crystal  space group  case  theory  remark  incompressibility [GPa]
BiZn₄As₂  P1  -  PET-OMat-S (machine-learned potential)  -  29
TaCrV₈  C2/m  -  DFT-PBEsol  -  203
AuRuSc₂  P4₂/mmc  -  PET-OMAD-S (machine-learned potential)  -  128
Hg₂Zn₂SeTe₃  Cm  -  MACE-MPA-0 (machine-learned potential)  -  39
Sn₆AgPt  R-3  -  PET-OMAD-S (machine-learned potential)  -  62
Ca2ZnGe  Fm-3m  on the lattice of Ca2ZnSn  PET-OMat-S (machine-learned potential)  -  26
Sc2ZrNiCu2Ga3  Cm  -  SevenNet-0 (machine-learned potential)  -  105
Ba₅P₂OSe  P4/mmm  -  DFT-PBEsol  -  42
In₆AsSb₅  Pmm2  -  DFT-r2SCAN  -  45
V4Co5Sb5  I-4  -  PET-OMat-S (machine-learned potential)  -  123
AlCr₂VB₄  Pmmm  -  DFT-HSE06  -  273
NbGe₂  Pnma  -  MACE-MPA-0 (machine-learned potential)  -  163
C₁₂H₁₆Cl₂AuN₄O₈  P-1  -  rVV10  -  18
Pd₇V  I4/mmm  -  SevenNet-l3i5 (machine-learned potential)  -  160
CdBa₂Sb₂  Cmc2₁  -  SevenNet-l3i5 (machine-learned potential)  -  22
Hg₃Mg₂S₄Se  I-4m2  -  DFT-r2SCAN  -  54
V₂MoN  P4/nmm  -  DFT-HSE06  -  284
InSiP  R3m  -  PET-OMat-S (machine-learned potential)  -  65
PbHg2Te3  P-3m1  -  DFT-PBEsol  -  53
WLuO₄  Cmmm  -  PET-OMAD-S (machine-learned potential)  doubtful: it relaxed to a cell whose proportions differ from the given one's by over 8%  169
PdBaAs  P-6m2  -  DFT-r2SCAN  -  65
Li4TiS4  I-42m  -  DFT-r2SCAN  -  27
Pt5PbGe  P4/mmm  -  DFT (LDA)  -  222
Nb₂CaS₆  C2/m  -  DFT-PBEsol  -  43
Ti₄C₂TeSe  P-6m2  -  SevenNet-l3i5 (machine-learned potential)  -  139
Co3Pd2  P4/mmm  -  MACE-MPA-0 (machine-learned potential)  -  177
W₇Ta  C2/m  -  DFT-r2SCAN  -  304
SnSi₄O₉  C2  -  HISS  -  134
Li6AsP  P-6m2  -  PET-OMat-S+D3(BJ) (machine-learned potential)  -  42
Ga₄V₂Sc  I4/mmm  -  DFT-HSE06  -  133
Cs2Rb2TeSe  P21/m  -  MACE-MPA-0+D3(BJ) (machine-learned potential)  -  17
In₂CuAsSe₂  I-4m2  -  DFT-r2SCAN  -  60